Simulation summary

HSE predicts that orthorhombic Ba2Ta2O7 (No. 74) has a theoretical bandgap of 4.51 eV.
r²SCAN gives cubic MnRhIrAl (No. 216) a theoretical bandgap of 0.00 eV.
HSE predicts that tetragonal Sr2CrO3Br (No. 129) has a theoretical bandgap of 3.74 eV.
HSE gives monoclinic Na3PuSb2Te6 (No. 12) a theoretical bandgap of 1.74 eV.
r2SCAN+rVV10 predicts that monoclinic K2SiO2(OH)2·5H2O (No. 4) has a theoretical bandgap of 5.28 eV.
HSE predicts that triclinic C11H19NO4 (No. 1) has a theoretical bandgap of 6.19 eV.
r²SCAN predicts that tetragonal TbPdSb2 (No. 129) (remark: 4f levels left out) has a theoretical bandgap of 0.00 eV.
HSE predicts that orthorhombic Zr2WO4(PO4)2 has a theoretical bandgap of 5.29 eV.
HSE gives monoclinic K3SiSe3 (No. 12) a theoretical bandgap of 3.66 eV.
HSE gives monoclinic BaAu2SbAs (No. 11) a theoretical bandgap of 0.00 eV.
GW (G₀W₀@r2SCAN) predicts that tetragonal Ba3Tb2O5Cl2 (No. 139) (remark: 4f levels left out) has a theoretical bandgap of 5.70 eV.
HSE predicts that trigonal PbMnVCl6 (No. 163) has a theoretical bandgap of 3.42 eV.
GW (G₀W₀@r2SCAN) predicts that PbAl(OH)2F3 (P-1) has a theoretical bandgap of 7.57 eV.
r2SCAN+rVV10 gives monoclinic KGeICl2 (No. 11) a theoretical bandgap of 2.38 eV.
r²SCAN gives tetragonal PuAm4O10 (No. 139) a theoretical bandgap of 0.00 eV.
HSE gives monoclinic ZnBeS2 (No. 8) a theoretical bandgap of 4.08 eV.
r²SCAN predicts that monoclinic Ca4IrCu (No. 15) has a theoretical bandgap of 0.00 eV.
r2SCAN+rVV10 predicts that orthorhombic AuSnTe (No. 31) has a theoretical bandgap of 0.00 eV.
HSE gives monoclinic MnGeS3 (No. 14) a theoretical bandgap of 2.85 eV.
HSE gives BaFeRuO6 (P312) a theoretical bandgap of 0.86 eV.
r²SCAN gives SrNiP (Cmce) a theoretical bandgap of 0.00 eV.
HSE gives monoclinic Li2PbThTe4 (No. 10) a theoretical bandgap of 1.23 eV.
r²SCAN gives monoclinic AgIn(HPO4)2 (No. 14) a theoretical bandgap of 3.05 eV.
HSE predicts that rhombohedral BaNiCo3O8 (No. 166) has a theoretical bandgap of 1.01 eV.
r2SCAN+rVV10 gives orthorhombic KSnBr3 (No. 63) a theoretical bandgap of 2.31 eV.
HSE gives tetragonal Na2Ti2As2O (No. 139) a theoretical bandgap of 0.29 eV.
HSE gives tetragonal CaAg2F12 (No. 115) a theoretical bandgap of 2.91 eV.
r2SCAN+rVV10 gives orthorhombic LaBi3O4Br4 (No. 38) a theoretical bandgap of 2.62 eV.
HSE predicts that Sr3CeTh2P6 (C2/m) has a theoretical bandgap of 0.99 eV.
In the lab, NaNbO3 (Pbcm) shows a band gap of 3.48 eV. r²SCAN gives orthorhombic NaNbO3 (No. 62) a theoretical bandgap of 2.51 eV.
r2SCAN+rVV10 gives monoclinic C13H13NO2 (No. 9) a theoretical bandgap of 3.64 eV.
r²SCAN gives VSn2 (I4/mcm) a theoretical bandgap of 0.00 eV.